optB88-vdW on rev-vdW-DF2 geometries gives an ordered monolayer of C6H6O (R-OH → RO* + H*, R = phenyl, H* on a surface anion) on unfunctionalized Cu2O(111) (3.23 molecules/nm², 1 per cell) (remark: this kind of calculation missed its lab check; such changes were mostly too negative; a non-stoichiometric surface may be more stable; includes a rearrangement of the surface) a coating-induced vacuum level shift without band bending of -0.20 eV.
r2SCAN+rVV10 on rev-vdW-DF2 geometries gives an ordered monolayer of the phosphonic acid C8H19O3P (R-PO(OH)2 → RPO3H* + H*, R = octyl, H* on a surface anion) on bare anatase TiO2(101) (3.45 molecules per nm², 2 per cell) (remark: this kind of calculation missed its lab check; such changes were mostly too negative) a coating-induced vacuum level shift without band bending of -1.36 eV.
r2SCAN+rVV10 on rev-vdW-DF2 geometries gives an ordered monolayer of the sulfonic acid C12H26O3S (R-SO3H → RSO3* + H*, R = dodecyl, H* on a surface anion) on clean monoclinic WO3(001) (3.69 molecules/nm², 2 per cell) (remark: this kind of calculation missed its lab check; such changes were mostly too negative; protons moved, so the layer isn't quite the equation's product) a coating-induced vacuum level shift without band bending of -0.68 eV.
rev-vdW-DF2 gives an ordered monolayer of the phosphonic acid C10H6F17O3P (R-PO(OH)2 → RPO3H* + H*, R = 1H,1H,2H,2H-perfluorodecyl, H* on a surface anion) on bare monoclinic ZrO2(-111) (3.38 molecules per nm², 3 per cell) (remark: this kind of calculation missed its lab check; such changes were mostly too negative; protons moved, so the layer isn't quite the equation's product) a coating-induced vacuum level shift without band bending of 0.46 eV.
r2SCAN+rVV10 on rev-vdW-DF2 geometries gives an ordered monolayer of the silanetriol C11H26O4Si (O-H* + R-Si(OH)3 → O-Si(OH)2R* + H2O, R = 11-hydroxyundecyl) on α-quartz SiO2(0001) slab with a geminal hydroxyl coverage of 9.7 OH/nm² (3.25 molecules/nm², 2 per cell) (remark: this kind of calculation missed its lab check; such changes were mostly too negative; the silanes aren't cross-linked; includes a rearrangement of the surface) a coating-induced vacuum level shift without band bending of -0.46 eV.
r2SCAN+rVV10 on rev-vdW-DF2 geometries gives an ordered monolayer of the thiol C18H38S (R-SH → RS* + ½ H2, R = octadecyl) on bare (111)-oriented gold surface (5.49 molecules/nm², 2 per cell) (remark: this kind of calculation missed its lab check; without the metal adatoms that real thiolates bind; such changes were mostly too negative; without the herringbone reconstruction) a WF shift vs. uncoated substrate of -1.55 eV.
rev-vdW-DF2 gives an ordered monolayer of the amine C18H39N (R-NH2 → RNH2*, R = octadecyl) on bare (110)-oriented tungsten surface (3.54 molecules/nm², 1 per cell) (remark: this kind of calculation missed its lab check; such changes were mostly too negative) a WF shift vs. uncoated substrate of -2.60 eV.
r2SCAN+rVV10 on rev-vdW-DF2 geometries gives an ordered monolayer of the phosphonic acid C11H25O3P (R-PO(OH)2 → RPO3H* + ½ H2, R = undecyl) on bare (111)-oriented copper surface (3.64 molecules/nm², 1 per cell) (remark: this kind of calculation missed its lab check; such changes were mostly too negative) a WF shift vs. uncoated substrate of -1.05 eV.
optB88-vdW on rev-vdW-DF2 geometries predicts that an ordered monolayer of the phosphonic acid C6H6F9O3P (R-PO(OH)2 → RPO3H* + H*, R = 1H,1H,2H,2H-perfluorohexyl, H* on a surface anion) on clean monoclinic HfO2(-111) (2.29 molecules/nm², 1 per cell) (remark: this kind of calculation missed its lab check; such changes were mostly too negative; protons moved, so the layer isn't quite the equation's product) has a coating-induced vacuum level shift without band bending of 0.01 eV.
BEEF-vdW on rev-vdW-DF2 geometries gives an ordered monolayer of the amine C8H19N (R-NH2 → RNH2*, R = octyl) on bare (110)-oriented molybdenum surface (4.09 molecules/nm², 2 per cell) (remark: this kind of calculation missed its lab check; such changes were mostly too negative) a WF shift vs. uncoated substrate of -2.39 eV.
BEEF-vdW on rev-vdW-DF2 geometries gives an ordered monolayer of the silanetriol C4H12O3Si (O-H* + R-Si(OH)3 → O-Si(OH)2R* + H2O, R = butyl) on hydroxyl-terminated α-Al2O3(0001) (bridging OH, 15.3 nm⁻²) (5.11 molecules/nm², 1 per cell) (remark: this kind of calculation missed its lab check; such changes were mostly too negative; the silanes aren't cross-linked) a coating-induced vacuum level shift without band bending of 0.98 eV.
optB88-vdW on rev-vdW-DF2 geometries gives an ordered monolayer of the silanetriol C8H20O3Si (O-H* + R-Si(OH)3 → O-Si(OH)2R* + H2O, R = octyl) on 4H-SiC(0001), with one OH on each top Si atom (4.88 molecules per nm², 2 per cell) (remark: this kind of calculation missed its lab check; on the hexagonally stacked one of this polytype's two terraces; such changes were mostly too negative; the silanes aren't cross-linked) a coating-induced vacuum level shift without band bending of 0.30 eV.